Computed values

Ni0.5Mg0.5PdF6 [R-3], random alloy | r²SCAN+U | formation energy -2.09 eV/atom
BaAg2SiS4 (001) surface [I222], Ag-terminated, with 2 S beneath | r²SCAN | tensile surface stress averaged over directions 0.9 N/m
BiSeAt [P3m1] | r²SCAN+rVV10 | layer thickness between outermost nuclei 3.71 Å | layer strain when freed -0.2 % | layer spacing in the crystal 6.81 Å | shortest contact between layers 3.96 Å
BaTm2O4 [Pnma], neutral Tm vacancy, site 4c at 0.07 0.25 0.39, Tm-rich | r²SCAN | unrelaxed formation energy 15.33 eV | change of net moment without 4f moments 1 μB